Formula & Case & Method & Remark & ⁷¹Ga C_Q [MHz] \\
\hline
amorphous InGaZnO4 (cooled at 270 K/ps) & Ga atom (bonded to 4 O; 1.91 Å from the defect) at an O vacancy (charge +2; the missing O was bonded to 2 In and 1 Ga; nearest metals Ga at 1.9 Å, In at 2.4 Å, In at 2.6 Å, Ga at 3.5 Å and Ga at 3.5 Å) & HSE06 on r2SCAN geometries & such values missed their lab check; a learned potential made the glass & 37.0 \\